crystal	space group	system	theory	result
YNi2Al3	P6/mmm, No. 191	relaxed using the r2SCAN functional	HSE	ballistic-limit conductance per cross-sectional area, current crossing the (0001) plane 0.416 ×10¹⁵ S/m²; ballistic-limit conductance per cross-sectional area, current crossing the (10-10) plane 0.367 ×10¹⁵ S/m²; ballistic-limit conductance per cross-sectional area, current crossing the (11-20) plane 0.364 ×10¹⁵ S/m²; ballistic-limit conductance per cross-sectional area, current crossing the (10-11) plane 0.433 ×10¹⁵ S/m²
CaTl3	Pm-3m	r2SCAN structure	LAK	ballistic-limit conductance per cross-sectional area, current crossing the (001) plane 0.719 ×10¹⁵ S/m²; ballistic-limit conductance per cross-sectional area, current crossing the (110) plane 0.756 ×10¹⁵ S/m²; ballistic-limit conductance per cross-sectional area, current crossing the (111) plane 0.753 ×10¹⁵ S/m²